DFT results

We ran MS-PBEl on SSe3V3 [Cm] and found that its magnetic moment per atom is 1.00 Bohr magnetons per atom.

We ran r2SCAN on the (110) surface of RhCo [I41/amd] (7.7 Å film) and found that its magnetic moment per atom is 1.58 Bohr magnetons per atom.

We ran LDA on a 2D form of Br6CdMn2 [P-31m] (2L) and found that its magnetic moment per atom is 1.11 Bohr magnetons per atom.

We ran HSE12 on a (001)-cut slab of BiBrMnSe2 (with a thickness of about 13 Å) (remark: not the ground state) and found that its magnetic moment per atom is 1.00 Bohr magnetons per atom.